When an O atom (bonded to 1 In, 1 Ga and 2 Zn; 2.90 Å from the defect) at interstitial H (charge +1; as a hydroxyl; nearest metals Zn at 2.3 Å, Zn at 2.4 Å, Zn at 2.5 Å, In at 2.5 Å and In at 2.7 Å) in a-InGaZnO$_4$ is calculated with DFT-r2SCAN (remark: not checked against measurements; a learned potential made the glass; without the cell's charged background, about 0.2 eV higher per unit of positive charge; with the core hole its sign may differ), the initial-state O 1s binding-energy shift (relative to its element's mean in the defect-free film) is 0.12 eV and the initial-state O 1s binding-energy shift (relative to the same atom without the defect) is 0.11 eV.